Q: What does r2SCAN+D3(BJ)-ATM give for trigonal LiLuTe₂ (space group P3̄m1)?
A: The static dielectric constant is 17.3.

Task: estimate the r2SCAN+D3(BJ)+SOC result for orthorhombic Al₇Cu (space group Cmmm).
Answer: volume 15.1 Å³ per atom

Q: What does DFT (r2SCAN) give for monoclinic Al₂Cu₂S₃Te (space group C2) (+2.25% biaxial strain in the (100) plane)?
A: The volume is 20.7 Å³ per atom.

Q: What does DFT (r2SCAN) give for tetragonal MgTiZn (space group P4/nmm)?
A: The volume is 17.5 Å³ per atom.

Task: estimate the DFT (PBEsol) result for orthorhombic As₂SSc₃ (space group Immm) (at 20 GPa).
Answer: volume 16.2 Å³ per atom

Task: estimate the DFT (PBEsol) result for tetragonal Ge₂O₈TiZr (space group I4̄).
Answer: highest zone-centre vibration of the computed cell 773.2 cm⁻¹ and energy of mixing from ZrGeO4 and TiGeO4 in the I41/a structure 16.47 meV/atom

Task: estimate the DFT (r2SCAN) result for tetragonal BeSe₂Zn (space group P4̄m2).
Answer: lattice constant a 3.815 Å, lattice constant c 5.466 Å, density 4.850 g/cm³, mean distance to the nearest neighbour 2.309 Å, shortest distance from Zn to its first shell of neighbours 2.428 Å and longest distance from Zn to its first shell of neighbours 2.428 Å

Task: estimate the hybrid DFT (HSE06) result for KLiSeO4 (space group F-43m).
Answer: volume 18.6 Å³ per atom

Q: What does HSE03 give for InGaAl2N4 (space group I-42m)?
A: The calculated band gap is 2.91 eV.

Q: What does PET-OMAD-S+D3(BJ) (machine-learned potential) give for W3MoS4Te4 (space group P3m1) (-2% biaxial strain in the (0001) plane) (remark: without LO-TO splitting)?
A: The highest zone-center phonon frequency is 426 cm⁻¹.

Task: estimate the DFT (r2SCAN) result for rhombohedral KLaS₂ (space group R3̄m) (-3% uniaxial strain along [1-100]).
Answer: lowest optical phonon at the zone centre (negative if imaginary) 95.16 cm⁻¹, mean electronic relative permittivity 4.376 and long-wavelength refractive index (mean over directions) 2.092

Q: What does DFT (PBEsol) give for rhombohedral AsAuBa₂ (space group R3̄m)?
A: The shear modulus (Hill average) is 13.58 GPa, the Young's modulus (Hill average) is 35.07 GPa, the elastic constant C11 is 53.32 GPa, the elastic constant C12 is 17.74 GPa and the elastic constant C13 is 24.30 GPa.